Computed values

Formula; Space group; Theory; Remark; Bulk elastic modulus [GPa]
Pt3Ni2Cu intermetallic; P4/mmm, #123; PBEsol; -; 243
KNaCa2Cl2Br4; Amm2, #38; PET-OMat-S (machine-learned potential); -; 17
Mg3Sc4Ti intermetallic; P4/mmm, #123; PBEsol; -; 55
ScTaO4; Cmmm; LDA; -; 219
Pd2Te2SeS; Pm, #6; PBEsol; -; 76
Mn2FeIn; F-43m; HSE06; not the ground state; 76
RhIr2Al4 intermetallic; R-3m, #166; PBEsol; -; 189
BaMg2AgAu; I4mm; PBEsol; -; 46
ErAu5; F-43m; SevenNet-0 (machine-learned potential); -; 114
TaW3Mo4 intermetallic; Pmm2, #25; PET-OMAD-S (machine-learned potential); -; 268
Be5Zr intermetallic; P6/mmm, #191; PET-OMAD-S (machine-learned potential); -; 113
Rb2Li2SeTe; P4mm; PBEsol; -; 22
Mg2Zn4S3Te3; P3m1, #156; PBEsol; -; 54
Pd3CuIn2 intermetallic; P4/mmm, #123; HSE12s; -; 131
niobium gallium carbide (Nb6Ga2C); P4/mmm, #123; MACE-MPA-0 (machine-learned potential); -; 196
hafnium tantalum palladium antimonide (Hf3TaPd2Sb6); Fmm2, #42; PET-MAD-S 1.6 (machine-learned potential); -; 109
B4NP3; P3m1, #156; GFN1-xTB (tight binding); -; 194
BaRaCaWO6; F-43m, #216; vdW-DF2; -; 106
AgHg2BSe3S; Pmn21, #31; PBEsol; -; 62
potassium sodium iridium hydride (K2NaIrH6); Fm-3m, #225; LDA; -; 37
potassium thallium sulfide (KTlS); P21/m, #11; revPBE0; -; 14
Nb4Pd intermetallic; C2/m, #12; PBEsol; -; 190
HfTiNi3W intermetallic; R3m, #160; PBEsol; -; 203
scandium aluminum silicide (ScAlSi); I4/mmm, #139; PET-OMat-S (machine-learned potential); -; 94
ScZr3N; Pm-3m; r2SCAN; -; 128
lutetium titanate (Lu2Ti2O7); C2/m, #12; PBEsol; -; 135
potassium indium oxide (KInO2); Pna21, #33; PBEsol; -; 34
Cd4SbAs3Br4; Cm; rVV10; -; 18
ScRhZn4 intermetallic; F-43m, #216; SevenNet-0 (machine-learned potential); -; 99
ZrNiZnAl intermetallic; P-6m2, #187; PBEsol; -; 138
gallium aluminum nitride (Ga3Al4N7); R3m, #160; PBEsol; -; 196
indium tin selenide (In2SnSe5); P1, #1; PBEsol; -; 16